Calculated properties

β-Si3N4(0001) with 6.0 NH2 and 6.0 NH per nm², band of the antisymmetric N-H stretch of weakly hydrogen-bonded NH2 bonded to Si (3 modes per cell) at the reacting site before the step N-H* + HfCp(NMe2)3 → N-Hf(C5H5)(NMe2)2* + HNMe2, 1.5 nm² cell by r2SCAN+rVV10 → average bond length for the stretching mode 1.011 angstrom, Cartesian interatomic force constant along the bond 41.8 eV/Å², H···N hydrogen bond distance 2.24 angstrom
otherwise H-covered Si(001)-2×1, band of the antisymmetric Ge-H stretch of GeH3 bonded to Ge (2 modes per cell) at the reacting site after the step GeH4(g) → GeH3* + H* (at the two atoms of one dimer (bare Si and bare Ge)), 2.4 nm² cell by PBEsol (remark: the product may have lower forms) → average bond length for the stretching mode 1.536 angstrom
OH-terminated α-cristobalite SiO2(101) with 4.9 single Si-OH groups per nm², band of the O-H stretch of OH bonded to Si (one mode per cell) at the reacting site after the step O-HfCl3* + H2O → O-HfCl2(OH)* + HCl (earlier: HfCl4 binds at O-H and loses Cl as HCl), computational cell 1.6 nm² in area by r2SCAN+rVV10 (remark: the product may have lower forms) → average bond length for the stretching mode 0.963 angstrom, Cartesian interatomic force constant along the bond 49.4 eV/Å²